hexagonal Ge3N4 [P63/m, #176], structure type β-Si3N4, tensile axis ∥ [2-1-10], other σij = 0
functional: r2SCAN
[0001] lateral strain at a longitudinal tensile strain of 15%: -1.1 %
[0001] lateral strain at a longitudinal tensile strain of 17.5%: -1.2 %
[0001] lateral strain at a longitudinal tensile strain of 18.8%: -1.2 %
[0001] lateral strain at a longitudinal tensile strain of 19.4%: -1.1 %